DFT results

[PBEsol] TiW3 (space group #71), on the lattice of TiCr3: computed energy band gap = 0.00 eV
[LDA] Y2Sc2SeS3 (space group Pm) (remark: doubtful: it includes the strain energy of another functional's geometry): excess enthalpy over a mechanical mixture of R3m YScSe2 and R3m YScS2 = 30.95 meV per atom